Formula & Case & Theory & Remark & Donor ionization energy (+/0) [eV] & (0/−) thermodynamic transition level below the conduction band edge [eV] & (+/0) thermodynamic transition level above the valence band edge [eV] & Acceptor ionization energy (0/−) [eV] \\
\hline
one N atom replacing one O atom in a-InGaZnO$_4$ at a reduced density of 5.53 g/cm³ & first shell of the O site before the defect is introduced: Ga at 1.85 Å, Zn at 1.87 and 1.97 Å & HISS & a learned potential made the glass; not checked against measurements, and a related check on crystals missed; a single hole may be bound too weakly; one site in one model & 1.45 & 0.15 & 2.11 & 3.41 \\